Task: estimate the MS0 result for PtNiCu2Al6(010) surface (space group Cm) (slab thickness = 8.3 Å).
Answer: vacuum work function 4.75 eV

Q: What does HSE06 give for Cd8Te3Se4S (space group Cm)?
A: The theoretical energy band gap is 1.33 eV.

Q: What does r2SCAN give for a neutral P vacancy (site 4 of 5) in In6Al2P5Sb3 (space group Pm) (32-atom cell, from the pure elements) (remark: doubtful)?
A: The formation enthalpy is 2.24 eV.

Q: What does LDA give for ZrNbNiP (space group P2_1/m) (remark: doubtful: it includes the strain energy of another functional's geometry)?
A: The formation enthalpy is -0.93 eV atom⁻¹.

Task: estimate the r2SCAN result for AgGaTe2(010) surface (space group P2_1/c) (slab thickness = 8.2 Å).
Answer: surface energy γ 0.23 J/m2

Q: What does HSEsol give for Pb substituting for Mg in Mg2Au9Ag (space group P4/mmm) (1 in 4)?
A: The average DOS within approximately ±0.4 eV of the Fermi level is 0.259 states/eV per atom.

Q: What does r2SCANh give for Na3TeH (space group Pm-3m)?
A: The theoretical energy band gap is 3.91 eV.

Task: estimate the PET-OMAD-S (machine-learned potential) result for SrYAuSe3 (space group P2_1/m).
Answer: K0 46 GPa

Q: What does AM05 give for Y3IrNi2Al3 (space group P-62m)?
A: The average volume per atom is 18.1 Å3/atom.

Task: estimate the r2SCAN result for BaMnCoP2 (space group I-4m2).
Answer: a 3.801 Å, unit-cell parameter c 12.42 Å, volumetric mass density 5.797 g cm⁻³, mean distance to the closest neighbouring atom 2.429 Å and minimum distance between any two atoms 2.199 Å

Task: estimate the PET-OMAD-S (machine-learned potential) result for Zr8Au4Zn3Hg (space group Immm).
Answer: polycrystalline transverse sound velocity 1.683 km/s and Debye characteristic temperature from elastic data 213.3 K

Q: What does PBEsol give for Hg6Zn3Cd3Se4Te8 (space group C2)?
A: The Hg3Zn3Se2Te4–Hg3Cd3Se2Te4 mixing energy (Pmm2 endmembers as reference) is -1.906 meV/atom.

Task: estimate the r2SCAN result for ScFeSi(100) surface (space group P4/nmm) (slab thickness = 11.7 Å) (remark: doubtful).
Answer: vacuum work function 4.03 eV

Q: What does r2SCAN+SOC give for Rh3Cu(11-20) surface (space group P-6m2) (slab thickness = 5.3 Å)?
A: The average DOS within approximately ±0.2 eV of the Fermi level is 1.600 states/eV per atom.

Q: What does LAK give for a sheet of Sn3S2Se4?
A: The E_vac − E_CBM is 4.93 eV.

Q: What does HSE12 give for a 2D slab of ScHfTe4 (space group P2/m) (1-layer-thick film)?
A: The vacuum work function is 5.99 eV.